DFT results

With HSE06, we obtain for BiGa2S4Sb (P2) (remark: doubtful: the cell and its end members may not have kept one structure) an energy of mixing from GaBiS2 and GaSbS2 in the P2/c structure of -1.308 meV/atom.